Computed values

- adsorbed CF4 on CH3-terminated amorphous SiO2, with 4.1 CH3 per nm² bonded to surface Si, 0.69 intact molecules per nm²: r2SCAN+rVV10 (remark: not checked against measurements; one small patch, and a learned potential made the glass) E_ad (negative values indicate attraction to the surface) -0.33 eV
- adsorbed MoO2Cl2 on Si(111):CH3 with every surface Si site bearing one CH3, 0.87 intact molecules per nm²: RPBE-D3//r2SCAN+rVV10 (remark: not checked against measurements; the gap nearly closes, so it's sensitive to the cell and method) E_ad (negative values indicate attraction to the surface) -0.37 eV
- O2 adsorbed at the a-HfO2 surface with an F density of 6.7 per nm², 0.84 intact molecules per nm²: HSE06-D3//r2SCAN+rVV10 (remark: not checked against measurements; one small patch, and a learned potential made the glass; the surface is metastable, as it has a lower form) E_ad (negative values indicate attraction to the surface) -0.22 eV
- CH4 adsorbed at the a-Al2O3 surface with an F density of 7.2 per nm², 0.90 intact molecules per nm²: r2SCAN+rVV10 (remark: not checked against measurements; one small patch, and a learned potential made the glass; the surface is metastable, as it has a lower form) E_ad (negative values indicate attraction to the surface) -0.28 eV
- adsorbed MoBr3 on Mo(321): RPBE//rev-vdW-DF2 (remark: the same calculation in rev-vdW-DF2 missed its lab check; some starts fell apart, so it may be short-lived) adsorption energy, with more negative values meaning stronger binding -4.10 eV, formation energy with Mo(s), HBr(g) and H2(g) as reference states -3.74 eV
- cyclo[C(CH2CH3)CH2CH2CH2CH](ads) on Ru(10-15): optB88-vdW//rev-vdW-DF2 (remark: the same calculation in rev-vdW-DF2 missed its lab check) adsorption energy, with more negative values meaning stronger binding -2.10 eV, energy of formation from CH4(g) and H2(g) 3.77 eV